compound	symmetry	theory	mean density of states in a window of roughly ±0.2 eV centred on E_F [states/eV per atom]	intraband plasma frequency ω_p (isotropic average) [eV]	ħω_p,ab [eV]	Drude plasma energy ħω_p along the c axis [eV]	bulk resistivity × MFP, directional mean [10⁻¹⁶ Ω m²]	ab-plane ρ × λ [10⁻¹⁶ Ω m²]
SrMg2PtGa	I4mm	DFT-PBEsol	0.523	5.432	5.237	5.802	12.27	12.43